Computed values

With HISS, we obtain for O vacancy near the amorphous ZrO<sub>2</sub>/amorphous Al<sub>2</sub>O<sub>3</sub> interface (2.0 Å into the amorphous ZrO2 from interface 1, at a site bonded to 3 Zr, Fermi level at the VBM of amorphous ZrO2, against O2 molecules) (remark: one site in one model; the defect moves or rebonds away from this site; not converged with the cell's size; a lower structure may be missing; not checked against measurements) a defect formation energy in charge state +2 of -3.13 eV. Calculations on the surface reaction CCCC(C)O* → CCCCC* + O* over θ-CuAl<sub>2</sub>(101) (Al/Cu termination) with optB88-vdW//rev-vdW-DF2 (remark: the same calculation in rev-vdW-DF2 missed its lab check; the surface itself rearranges) yield a transition-state energy relative to the adsorbed reactant of 0.78 eV. With PBE0-D3(BJ) on r²SCAN+rVV10 geometries, we obtain for the reaction Si-O + H2 → Si-H + H-O of one molecule with one Si-O bond in amorphous-phase Si<sub>4</sub>O<sub>5</sub>N<sub>2</sub> (at one 1.65 Å bond picked for a low transition state and for a low product, with the attacked Si bonded to 2 O and 2 N, and the leaving O to 2 Si at an angle of 91° to the bond) (remark: barely checked against measurements; a learned potential made the glass; other bonds change too; probably about 0.2 eV too low, to judge by coupled cluster on molecules) a transition state energy E<sub>TS</sub> (referenced to the free gas and pristine glass) of 1.28 eV and an activation energy E<sub>a</sub> from the lowest-energy pre-reaction state at the bond of 0.81 eV. Calculations on the reaction NiCp(NO)* → Ni(Cp)* + NO* on Si-terminated NiSi2(111) precovered with 7.8 H per nm² (1.15 nm² cell) with harmonic transition-state theory on RPBE//rev-vdW-DF2 (remark: the layer rearranges into a higher form than its reference, and a lower one may exist; may be too fast, as any rise to the separated fragments isn't counted) yield a decadic logarithm of the reactive sticking coefficient at 300 °C in the absence of blocking by the layer of -18.9. Calculations on a Ga atom (neighbours O at 1.81, 1.84, 1.86 and 1.86 Å; nearest metal Ga at 2.99 Å; 4.68 Å from the defect) at an O vacancy holding one H (charge 0; as H on metal; the missing O was bonded to 3 Ga; nearest metals Ga at 2.0 Å, Ga at 2.0 Å, Ga at 2.1 Å, Ga at 3.2 Å and Ga at 3.4 Å) in amorphous Ga-Zn oxide (Ga:Zn = 5:1) with LAK on r²SCAN geometries (remark: not checked against measurements; a learned potential made the glass; it may ionize in a larger cell; the isotropic part lacks core polarization; this form is never the stable one in HSE06) yield a ⁶⁹Ga isotropic hyperfine coupling constant of 193 MHz, a principal hyperfine parameter A<sub>ii</sub>(⁶⁹Ga), smallest by absolute value of 189 MHz, an intermediate-magnitude ⁶⁹Ga A-tensor principal component of 189 MHz and a largest-magnitude principal value of the ⁶⁹Ga hyperfine tensor of 200 MHz. Calculations on one Ar atom in amorphous-phase HfAl<sub>2</sub>O<sub>5</sub> (at one cell's bottleneck, in a ring of 4 Al, 2 Hf and 6 O atoms, centred 1.37 Å from the nearest atom of the undisturbed glass, closest contact Ar to Al 2.30 Å) with PBE0-D3(BJ) on r²SCAN+rVV10 geometries (remark: not checked against measurements; a learned potential made the glass; bonds of the glass change; the top is approximate, as no saddle converged) yield a permeation barrier (highest point on the lowest-barrier path through the glass, relative to the free gas) of 5.16 eV and a migration energy E<sub>m</sub> (deepest site to the peak of the lowest-barrier path across the glass) of 3.64 eV. With RPBE on rescaled rev-vdW-DF2 geometries, we obtain for H migration toward the Co/Si-terminated (100) face of CoSi from just beneath it (1.3 H atoms/nm², from its most stable site 2.15 to 4.3 Å deep to that up to 2.15 Å deep) (remark: not checked against measurements; not the effective barrier, as the route passes a lower minimum that would trap the atom) an energy of the saddle point relative to the starting site, without zero-point energy of 0.32 eV. With r²SCAN+rVV10, we obtain for a C atom (in C10H24N3W; bonded to 3 H and C; one of 6 alike) of reacted W(NtBu)2(NMe2)2 (split into C10H24N3W (on Mo) and C2H6N (on Mo)) on clean Mo(110) (coverage 0.65 per nm²) (remark: other products may be lower) a length of the C–H bond of 1.09 angstrom, a bond length d(C-C) of 1.53 angstrom and a height z (z = 0 at the top heavy atom of the adsorbate-free surface) of 4.7 angstrom. Calculations on the removal of one surface atom as SiCl4(g) on initially bare Si<sub>0.5</sub>Ge<sub>0.5</sub>(100)-p(2×2) with buckled dimers after adsorption of 9.8 Cl per nm² (1.23 nm² cell) with HSE06//r²SCAN+rVV10 (remark: not checked against measurements; a rebuilt layer, which a real surface needn't reach; an upper bound; one random arrangement of the alloy) yield an energy required for removal at the least strongly held site found, any ligands being taken from the surface of 0.47 eV. Calculations on the reaction Ni(EtCp)* + H* → Ni* + EtCpH* on Al-terminated NiAl(100) (EtCpH: 1-ethylcyclopentadiene) with optB88-vdW//rev-vdW-DF2 (remark: the same calculation in rev-vdW-DF2 missed its lab check; the saddle is only one stage's, and another may be higher; DFT didn't follow the whole path; the saddle is mainly another motion than the bond's breaking) yield an E<sub>a</sub> relative to separately adsorbed reactants of 1.76 eV. Calculations on a Co-for-La substitution (Co<sub>La</sub>) in hexagonal La<sub>2</sub>O<sub>3</sub> (P-3m1) (charge -2, spin 1, about C1 symmetry, nucleus: La with 7 O at 2.38 to 2.76 Å, 4.78 Å from the atom with the most spin) with HSE06 yield a ∫(ρ↑ − ρ↓) dV over the atom's Voronoi cell of 0.002 electrons, a d-projected spin magnetization within the atom's PAW sphere of 0.001 electrons and a f-electron spin density integrated over the atomic PAW sphere of 0.001 electrons. Calculations on the band of the antisymmetric Si-C stretch of CH3 bonded to Si (mixed with the rock of CH3 bonded to Si; one mode per cell) at the reacting site after the step SiMe3* → SiMe2* + Me* (earlier: SiMe3(NMe2) dissociates at its bond to NMe2) on bare Ir(111) (1.0 nm² cell) with r²SCAN+rVV10 (remark: not checked against measurements; the product may have lower forms) yield a surface-normal component of the infrared intensity per cell of 0.2 km/mol. Calculations on the reaction chd* → cyclo[CH2CHCHCHCHCH]* + H* on Ru(0001) precovered with 1.9 (Cp) per nm² (1.59 nm² cell, chd: 1,3-cyclohexadiene) with rev-vdW-DF2 yield a d(C–H) at the transition state for the bond being cleaved of 1.38 angstrom, a modulus of the imaginary harmonic frequency of the transition structure on a rigid slab of 543 cm^-1, a net adsorbate charge at the transition state from Bader analysis of -0.48 e and a ZPE(TS) − ZPE(reactant state) of -0.13 eV. With r²SCAN with semicore states, we obtain for a Zn atom (bonded to 4 O at 1.91 to 2.00 Å) in amorphous In-Ga-Zn oxide (In:Ga:Zn = 1:3:6) (defect-free, quenched sample 6) (remark: such values missed their lab check; a learned potential made the glass; the sign means little, as η is near 1) a ⁶⁷Zn quadrupole coupling constant (C_Q) of 11.6 MHz. With rev-vdW-DF2, we obtain for two MoSSe layers sliding from AbA BcB to AbA CaC stacking, the top one Se-Mo-S and the bottom one S-Mo-Se from below (under a vertical pressure of 8 GPa, sites lettered from the bottom, anions in capitals) (remark: not checked against measurements) a unit-cell parameter frozen at the single-layer value of 3.228 angstrom, a change in the electrostatic potential step (top vacuum minus bottom vacuum) of 212.1 mV, a switchable out-of-plane polarization P_2D (half the absolute change in dipole per area) of 0.939 pC/m, a single-layer 2D elastic constant C<sub>11</sub> of 126.2 N/m and a single-layer 2D elastic constant C<sub>12</sub> of 28.2 N/m. Calculations on interstitially incorporated Ru in amorphous CaMgSi<sub>2</sub>O<sub>6</sub> (charge 0, mean over cells) with r2SCAN (remark: not checked against measurements; a learned potential made the glass) yield an overall barrier to travel 10 Å from the most stable position of 2.50 eV. With HSE06 on r²SCAN geometries, we obtain for an O atom (bonded to 2 In and 2 Zn; 3.90 Å from the defect) at interstitial H (charge +1; as a hydroxyl; nearest metals Ga at 2.3 Å, In at 2.7 Å, In at 2.7 Å, In at 2.9 Å and In at 2.9 Å) in amorphous 3:1:2 indium-gallium-zinc oxide (remark: such values missed their lab check; a learned potential made the glass; includes a lasting rearrangement of the glass) a ¹⁷O quadrupole coupling C_Q (eQV_zz/h) of 2.08 MHz. Calculations on the aqueous cleavage of the Sn-O bond of Sn(OH)3-OIn(OH)2(H2O) (a cluster model of an oxide of In, Ga, Zn or Sn, such as IGZO or ITO) by acid hydrolysis with H3O⁺ (3 further explicit waters, etchant at 1 mol/L, hydrolysis) with LC-ωPBE-D3(BJ)/SMD//B3LYP-D4 (remark: this method missed its lab check; the metal has fewer neighbors than in many solids, so may react far more easily than its film; the metal may hold too few waters; ωB97M-V's barriers on metals are below measured ones; forms with a further bridge, which can be much lower, were left out) yield a largest free energy barrier at 25 °C measured from the reactants or any preceding minimum of 54.6 kJ/mol and a log10 of the per-bond transition state theory rate in s⁻¹ at 25 °C in 1 M etchant of 3.2. Calculations on the In–Mg complex (In<sub>Ga</sub>–Mg<sub>Ga</sub>) in alpha-GaN (charge -1, atom: N with 2 Ga at 1.89 Å, 1 Mg at 2.02 Å and 1 In at 2.08 Å, 2.0 Å from the defect) with r2SCAN yield a net Bader charge on N in the ground state of -1.70 e and a N Bader charge variation ΔQ with respect to the perfect lattice of -0.09 e. Calculations on an H atom (neighbours Zn at 1.72 Å (which has 3 O), Zn at 1.73 Å (3 O); nearest O at 2.54 and 2.77 Å) at an O vacancy holding one H (charge 0; as H on metal; the missing O was bonded to 1 In, 1 Ga and 2 Zn; nearest metals Ga at 1.8 Å, Zn at 1.9 Å, Zn at 2.2 Å, In at 2.4 Å and Zn at 3.4 Å) in a-InGaZnO<sub>4</sub> (cooling rate 270 K/ps) with HSE06 on r²SCAN geometries (remark: a learned potential made the glass; it may ionize in a larger cell; this form is never the stable one in HSE06) yield a spin-up minus spin-down s-electron count in the atomic PAW sphere of 0.025 electrons. With HSE06, we obtain for C on O's site near the interface of amorphous Al2O3 on bixbyite In2O3(001) (0.4 Å into the amorphous Al2O3 from interface 1) (remark: one site in one model; a metastable level; includes a wider rearrangement of the stack; this method missed its lab check) a +5/+4 thermodynamic transition level with respect to the VBM of bixbyite In<sub>2</sub>O<sub>3</sub> of 1.11 eV. With HSE06 on r²SCAN+rVV10 geometries, we obtain for a free-standing Hf<sub>0.5</sub>Zr<sub>0.5</sub>O<sub>2</sub> slab (parent phase: monoclinic P21/c, orientation: (010), cation layers: 5) (Hf and Zr in alternate planes, bare) (remark: this method missed its lab check; the k-mesh can miss a band edge) an E<sub>vac</sub> − E<sub>VBM</sub>(bulk) averaged over both surfaces of 8.89 eV. With r²SCAN+rVV10, we obtain for the reaction Mg-O + NH3 → Mg-NH2 + H-O of one molecule with one Mg-O bond in amorphous-phase MgSiO<sub>3</sub> (at one 1.96 Å bond picked as typical, with the attacked Mg bonded to 4 O, and the leaving O to 1 Si and 3 Mg at angles of 90°, 95° and 156° to the bond) (remark: this method missed its lab check on reaction energies; a learned potential made the glass; other bonds change too; the search is unsure in glasses with a metal; the attacked bond doesn't fully break) a Gibbs free energy of reaction at 25 °C with each gas at 1 bar of 1.87 eV, a Gibbs free energy of reaction at 400 °C with each gas at 1 bar of 2.52 eV and a Gibbs free energy of reaction at 900 °C with each gas at 1 bar of 3.35 eV. With rev-vdW-DF2, we obtain for CH<sub>3</sub>CH<sub>2</sub>CH<sub>2</sub>CH on the (100) surface of rhodium a net Bader charge of the adsorbate of -0.25 e, a change in work function due to adsorption of one adsorbate per 1.16 nm² of -0.54 eV and a highest harmonic vibrational frequency of the adsorbate of 3011 cm^-1. Calculations on a Ce-for-Al substitution (Ce<sub>Al</sub>) in Ga<sub>3</sub>AlP<sub>4</sub> (P-43m) (an ordered alloy) with r2SCAN yield a number of unpaired electrons (q = +1) of 0.0, a number of unpaired electrons (q = 0) of 1 and a Ce site-projected magnetic moment inside the PAW augmentation sphere, defect charge 0 of 0.93 μ_B. With PBEsol ΔSCF on r²SCAN+rVV10 geometries, we obtain for a C atom (bonded to H, 2 C and Hf; one of 8 alike) of intact adsorbed Hf(MeCp)2Me(OMe) on ZrO<sub>2</sub>(-111) (monoclinic, hydroxylated, bridging OH at 4.5 nm⁻²) (coverage 0.75 per nm²) (remark: its lab check passed, but had no case like this) an E<sub>B</sub>(C 1s) (adsorbate-free surface E<sub>vac</sub> = 0, calibrated to one experimental line) of 289.20 eV. With r²SCAN with a full core hole, we obtain for an O atom (neighbours Ga at 1.94 Å (which has 5 O), In at 2.05 Å (4 O), In at 2.17 Å (6 O), In at 2.34 Å (6 O)) in amorphous In-Ga-Zn oxide (In:Ga:Zn = 2:2:1) (defect-free, quenched sample 7, 1 eV broadening, energy scale calibrated to ZnO's measured peak) (remark: such values missed their lab check; a learned potential made the glass) an oxygen K-edge photoabsorption onset (defined by σ reaching 0.25 Mb) of 531.69 eV, an O K-edge XAS centroid (528–548 eV) of 538.41 eV, an O K-edge XAS peak position (1st of 2 peaks) of 533.8 eV and an O K-edge absorption peak energy (2nd of 2 peaks) of 538.1 eV. Calculations on a Ga atom (bonded to 5 O; 3.57 Å from the defect) at an O vacancy holding one H (charge +1; as H on metal; the missing O was bonded to 2 In and 1 Ga; nearest metals In at 2.0 Å, Ga at 2.0 Å, In at 2.1 Å, Ga at 3.2 Å and Zn at 3.6 Å) in amorphous 2:1:2 indium-gallium-zinc oxide with LAK on r²SCAN geometries (remark: such values missed their lab check; a learned potential made the glass; includes a lasting rearrangement of the glass; the sign means little, as η is near 1) yield a ⁷¹Ga quadrupole coupling constant (C_Q) of -16.8 MHz. With r²SCAN+rVV10, we obtain for a surface O atom (bonded to 2 Al, and to W of the adsorbate; level with the adsorbate-free surface's top heavy atom) beside the adsorbed product of the step O-H* + O-WCl4* → (O)2WCl3* + HCl (earlier: WCl5 binds at O-H and loses Cl as HCl) on hydroxylated α-Al<sub>2</sub>O<sub>3</sub> (0001) facet with bridge-bonded OH at a surface concentration of 15.3/nm² (coverage 0.73 per nm²) (remark: the product may have lower forms) a length of the shortest oxygen–aluminum bond of 1.84 angstrom, a max. O-Al bond distance of 1.99 angstrom and a bond length between surface O and adsorbate W of 1.91 angstrom. Calculations on the gas-phase conversion of Mo(CH<sub>3</sub>O)<sub>2</sub>F<sub>4</sub> to Mo(CH<sub>3</sub>O)<sub>3</sub>F<sub>3</sub> via protonolysis by CH<sub>3</sub>OH with release of HF with ωB97X-D3(BJ) yield an entropy of activation at 298 K with respect to the free reactants (singlet channel, 1 bar standard state) of -177.0 J/(mol K) and a ΔE<sub>ZPE</sub> (singlet TS minus separated reactants) of -0.8 kJ/mol. Calculations on the gas-phase dissociative electron attachment e⁻ + VHEt3 → VEt3 + H⁻ with ωB97M-V//ωB97X-D3(BJ) (remark: not checked against measurements) yield an E<sub>th</sub> (thermochemical, 0 K) of 1.35 eV. Calculations on the ligand transfer F* + Si(CH3)3(OCH3) → OCH3* + SiF(CH3)3, which hands OCH3 to a top Li atom (originally bonded to 5 F) on LiF(100) surface (1.18 nm² cell) with RPBE//r²SCAN+rVV10 (remark: not checked against measurements; a surface atom is also pulled from its site) yield a ΔE from separated reactants to adsorbed products, prior to desorption of 2.08 eV.